- ScTe3 (space group P2_1/m): rev-vdW-DF2 (remark: doubtful) N(E) within ~0.4 eV of E_F 0.295 states/eV per atom